First-principles data

- TiVCN [R3m]: r2SCAN formation energy -1.23 eV per atom
- AlMnSb2O8 [Cmmm]: r2SCAN formation energy -2.10 eV per atom
- Au2Ag6Sb [Immm]: PET-OMAD-S (machine-learned potential) formation energy 0.02 eV per atom
- Nb6FePd [Pm-3]: BEEF-vdW formation energy -0.05 eV per atom
- MnFe6Ge [P-6m2]: SevenNet-0 (machine-learned potential) formation energy -0.05 eV per atom
- BeCu2SiTeSe3 [P1], P1 chemical order, 50% hetero-pairs: PET-OMat-S (machine-learned potential) formation energy -0.24 eV per atom
- Sr2YScPd4Zn4 [C2/m]: HSE06 formation energy -0.70 eV per atom
- B2SbAs [Cm], Cm chemical order, 44% hetero-pairs: PBEsol formation energy 0.22 eV per atom
- C10H4Cl2N4Se4 [P21/c]: r2SCAN+D3(BJ)-ATM formation energy 0.12 eV per atom
- Zn2HgS3 [P1]: r2SCAN+rVV10 formation energy -0.63 eV per atom
- MgSc5Mn3Ni3 [Imm2]: HSE06 (remark: doubtful) formation energy -0.23 eV per atom
- V2TiWS8 [Pmm2]: r2SCAN+D3(BJ) formation energy -1.13 eV per atom
- C8H8BrNS2 [P2_1]: r2SCAN+D3(BJ) formation energy -0.07 eV per atom
- HgPbZnCdS4 [Cm]: HSE06 formation energy -0.52 eV per atom
- Au4Ag2Bi3 [C2/m]: PBEsol formation energy 0.06 eV per atom
- LiVPO5 [C2/m]: LDA (remark: doubtful: it includes the strain energy of another functional's geometry) formation energy -2.50 eV per atom
- Ni6Ga2In [C2/m]: PBEsol formation energy -0.18 eV per atom
- Mg4Pt3In [P4/mmm]: r2SCAN formation energy -0.73 eV per atom
- Ti2FePt9 [P4/mmm]: r2SCAN (remark: not the ground state) formation energy -0.73 eV per atom
- Ga2Si2O7 [C2/m]: PBEsol formation energy -2.41 eV per atom
- Ga6Al2As5Sb3 [R3m]: PBEsol formation energy -0.21 eV per atom
- C12H18Cd2Cl4N6Se2 [P-1]: r2SCAN+D4 (remark: doubtful: it includes the strain energy of another functional's geometry) formation energy -0.27 eV per atom
- Pt4SSe6Te [P3m1]: r2SCAN+D3(BJ) formation energy -0.43 eV per atom
- Ti3Au3Zn3Al2Ga [P-1], P-1 chemical order, 44% hetero-pairs: PBEsol formation energy -0.41 eV per atom
- Re2MoTe6 [C2/m]: r2SCAN+rVV10 (remark: doubtful: two programs disagree under rev-vdW-DF2) formation energy 0.00 eV per atom
- InB3N3Sb [Cm]: r2SCAN formation energy -0.80 eV per atom
- PtSnMoS6 [P3m1]: HSE06 (remark: doubtful: it includes the strain energy of another functional's geometry) formation energy -0.39 eV per atom
- Mn2Ni2PdCu [I4mm]: PET-OMat-S (machine-learned potential) formation energy -0.06 eV per atom
- CsMg2Pb2As3 [Pmmm]: LDA (remark: doubtful: it includes the strain energy of another functional's geometry) formation energy -0.31 eV per atom
- WTa3Te8 [P-6m2]: HSE06 (remark: doubtful: it includes the strain energy of another functional's geometry) formation energy -0.35 eV per atom
- TaMo3Te8 [Imm2]: rev-vdW-DF2 formation energy -0.27 eV per atom
- HgScAu [P-62m]: LAK (remark: doubtful: it includes the strain energy of another functional's geometry) formation energy -0.26 eV per atom